Computed values

Crystal  Symmetry  System  Theory  Remark  Energy change of the overall reaction per etched atom [eV]
bulk CuBr  F-43m  etch reaction CuBr(s) + CO(g) → CuBr(CO)(g)  r2SCAN+rVV10  -  0.36
ZrF4(s)  C2/c  etch reaction ZrF4(s) + en(g) → ZrF4(en)(g) (en = ethylenediamine)  RPBE//r2SCAN+rVV10  only r2SCAN+rVV10 has a lab check's verdict  -0.72
fluorinated β-Ga2O3(010), with 11.6 F per nm²  -  reaction Ga* + 3 F* + 2 CF3COOH(g) → Ga vacancy + GaF(CF3COO)2(g) + 2 HF(g) at a top Ga atom (originally bonded to 3 F and 2 O), 1.37 nm² cell  RPBE//r2SCAN+rVV10  r2SCAN+rVV10 missed its lab check on which materials etch; the surface is metastable, as it has a lower form  2.14
amorphous-state HfOF2  -  reaction Hf* + 4 F* + 4 C2H6(g) → Hf vacancy + Hf(C2H5)4(g) + 4 HF(g) at a top Hf atom (originally bonded to 6 F), 1.39 nm² cell  r2SCAN+rVV10  this method missed its lab check on which materials etch; one site of one small amorphous model  13.10
Y2O3(s)  Ia-3  etch reaction 1/2 Y2O3(s) + 3 HCl(g) + 2 CH3CN(g) → YCl3(CH3CN)2(g) + 1.5 H2O(g)  r2SCAN+rVV10  -  -1.07
rutile SnO2(110) fluorinated to a coverage of 9.3 F atoms/nm²  -  reaction Sn* + 4 F* + CH3SH(g) → Sn vacancy + SnF3(SCH3)(g) + HF(g) at a top Sn atom (originally bonded to 5 O and 1 F), 1.29 nm² cell  RPBE//r2SCAN+rVV10  r2SCAN+rVV10 missed its lab check on which materials etch; sensitive to the slab's thickness  2.35
ScF3(s)  Pm-3m  etch reaction ScF3(s) + 2 Htfac(g) → ScF(tfac)2(g) + 2 HF(g) (tfac = trifluoroacetylacetonate)  r2SCAN+rVV10  -  2.56
CuCl(s)  F-43m  etch reaction CuCl(s) + HI(g) → CuI(g) + HCl(g)  r2SCAN+rVV10  -  2.22
bulk MnCl2  R-3m  etch reaction MnCl2(s) + iPrOH(g) → MnCl(OiPr)(g) + HCl(g)  r2SCAN+rVV10  -  3.10
NiF2(s)  P42/mnm  etch reaction NiF2(s) + 2 NH3(g) → NiF2(NH3)2(g)  ωB97M-V//r2SCAN+rVV10  only r2SCAN+rVV10 has a lab check's verdict; a structure isn't fully relaxed; another spin state is close in energy  1.20
(100) HfF4 with one additional HfF4 unit  -  reaction Hf* + 4 F* + CH3OH(g) → HfF3(OCH3)(g) + HF(g) at the added Hf atom (originally bonded to 6 F), 1.52 nm² cell  RPBE//r2SCAN+rVV10  r2SCAN+rVV10 missed its lab check on which materials etch  0.29
GaF3 (01-12) facet at its site of sixfold coordination  -  reaction Ga* + 3 F* + 2 SiBr4(g) → Ga vacancy + GaFBr2(g) + 2 SiFBr3(g) at a top Ga atom (originally bonded to 6 F), 2.01 nm² cell  RPBE//r2SCAN+rVV10  r2SCAN+rVV10 missed its lab check on which materials etch  0.09
AgCl(100)  -  reaction Ag* + Cl* + HCOOH(g) → Ag vacancy + Ag(HCOO)(g) + HCl(g) at a top Ag atom (originally bonded to 4 Cl), 1.81 nm² cell  ωB97M-V//r2SCAN+rVV10  r2SCAN+rVV10 missed its lab check on which materials etch; the whole slab distorted, so it may not be the real surface  3.72
LaCl3(10-10)  -  reaction La* + 3 Cl* + 3 iPrOH(g) → La vacancy + La(OiPr)3(g) + 3 HCl(g) at a top La atom (originally bonded to 8 Cl), 1.96 nm² cell  HSE06-D3(BJ)//r2SCAN+rVV10  r2SCAN+rVV10 missed its lab check on which materials etch  6.91
clean NiO(100)  -  reaction Ni* + 2 HCl(g) + NH3(g) → Ni vacancy holding 2 H + NiCl2(NH3)(g) at a top Ni atom (originally bonded to 5 O), 1.38 nm² cell  r2SCAN+rVV10  not checked against measurements  -0.63
(-111) surface of β-ZrF4  -  reaction Zr* + 4 F* + 2 H(Me2amd)(g) → Zr vacancy + ZrF2(Me2amd)2(g) + 2 HF(g) (Me2amd = N,N'-dimethylacetamidinate) at a top Zr atom (originally bonded to 6 F), 1.80 nm² cell  HSE06-D3(BJ)//r2SCAN+rVV10  r2SCAN+rVV10 missed its lab check on which materials etch  3.12
SnF4(s)  I4/mmm  etch reaction SnF4(s) + 3 Htfac(g) → SnF(tfac)3(g) + 3 HF(g) (tfac = trifluoroacetylacetonate)  ωB97M-V//r2SCAN+rVV10  only r2SCAN+rVV10 has a lab check's verdict  1.40
NiCl2(s)  R-3m  etch reaction NiCl2(s) + 2 CH3COOH(g) → Ni(CH3COO)2(g) + 2 HCl(g)  ωB97M-V//r2SCAN+rVV10  only r2SCAN+rVV10 has a lab check's verdict; a structure isn't fully relaxed; another spin state is close in energy  2.89
(110) ZnF2  -  reaction Zn* + 2 F* + 2 PMe3(g) → Zn vacancy + ZnF2(PMe3)2(g) at a top Zn atom (originally bonded to 5 F), 1.65 nm² cell  r2SCAN+rVV10  not checked against measurements  1.90
surface-fluorinated α-Al2O3(0001), 10.2 F nm⁻²  -  reaction Al* + 3 F* + THF(g) → Al vacancy + AlF3(THF)(g) at a top Al atom (originally bonded to 3 F and 3 O), in a rebuilt form of the surface, 1.37 nm² cell  ωB97M-V//r2SCAN+rVV10  not checked against measurements; the surface has many rebuilt forms, and lower ones may exist  2.91
m-ZrO2(-111) fluorinated to 18.0 F per nm²  -  reaction Zr* + 4 F* + Htfac(g) → Zr vacancy + ZrF3(tfac)(g) + HF(g) (tfac = trifluoroacetylacetonate) at a top Zr atom (originally bonded to 6 F; already out on the surface, 6.4 Å from its lattice site), in a rebuilt form of the surface, 1.33 nm² cell  RPBE//r2SCAN+rVV10  r2SCAN+rVV10 missed its lab check on which materials etch; the surface has many rebuilt forms, and lower ones may exist; the surface is metastable, as it has a lower form  1.11
CdF2(s)  Fm-3m  etch reaction CdF2(s) + CO(g) → CdF2(CO)(g)  r2SCAN+rVV10  -  3.07
fluorinated anatase TiO2(101) carrying 10.3 F/nm²  -  reaction Ti* + 4 F* + SiH4(g) → Ti vacancy + TiHF3(g) + SiH3F(g) at a top Ti atom (originally bonded to 4 O and 2 F), 1.16 nm² cell  rev-vdW-DF2//r2SCAN+rVV10  r2SCAN+rVV10 missed its lab check on which materials etch  3.77
YF3(010) with one added YF3 unit  -  reaction Y* + 3 F* + Hacac(g) → YF2(acac)(g) + HF(g) at the added Y atom (originally bonded to 6 F), 1.66 nm² cell  RPBE//r2SCAN+rVV10  r2SCAN+rVV10 missed its lab check on which materials etch  1.30
LaF3(s)  P-3c1  etch reaction LaF3(s) + 3 H2O(g) → La(OH)3(g) + 3 HF(g)  RPBE//r2SCAN+rVV10  only r2SCAN+rVV10 has a lab check's verdict  4.61
bulk MgCl2  R-3m  etch reaction MgCl2(s) + SMe2(g) → MgCl2(SMe2)(g)  ωB97M-V//r2SCAN+rVV10  only r2SCAN+rVV10 has a lab check's verdict  1.73
FeCl2(s)  C2/m  etch reaction FeCl2(s) + 2 HI(g) → FeI2(g) + 2 HCl(g)  RPBE//r2SCAN+rVV10  only r2SCAN+rVV10 has a lab check's verdict  0.46
fluorinated MgO(111), with 13.1 F per nm²  -  reaction Mg* + 2 F* + HCl(g) → Mg vacancy + MgFCl(g) + HF(g) at a top Mg atom (originally bonded to 3 O and 3 F), 1.22 nm² cell  rev-vdW-DF2//r2SCAN+rVV10  r2SCAN+rVV10 missed its lab check on which materials etch  6.15
PdCl2(s)  Pnnm  etch reaction PdCl2(s) + 2 H2O(g) → Pd(OH)2(g) + 2 HCl(g)  RPBE//r2SCAN+rVV10  only r2SCAN+rVV10 has a lab check's verdict  3.07
LiF(s)  Fm-3m  etch reaction LiF(s) + iPrOH(g) → Li(OiPr)(g) + HF(g)  ωB97M-V//r2SCAN+rVV10  only r2SCAN+rVV10 has a lab check's verdict  3.65
bulk Co  P63/mmc  etch reaction Co(s) + Hhfac(g) → Co(hfac)(g) + 0.5 H2(g)  RPBE//r2SCAN+rVV10  only r2SCAN+rVV10 has a lab check's verdict  2.39
(01-12) InF3  -  reaction In* + 3 F* + Htfac(g) → In vacancy + InF2(tfac)(g) + HF(g) (tfac = trifluoroacetylacetonate) at a top In atom (originally bonded to 6 F), 1.17 nm² cell  HSE06-D3(BJ)//r2SCAN+rVV10  r2SCAN+rVV10 missed its lab check on which materials etch  4.03